Computed values

free-standing fluorite (Fm-3m) CeO2(111) slab with 5 cation layers, NH3 adsorbed on both faces, 1 per 51 Å² on each by r2SCAN+rVV10 (remark: not checked against measurements) -> surface stress along the cell's 7.67 Å edge (positive if tensile) 3.46 N/m, surface stress perpendicular to the cell's 7.67 Å edge (positive if tensile) 3.47 N/m, magnitude of the shear surface stress along the cell's 7.67 Å edge 0.00 N/m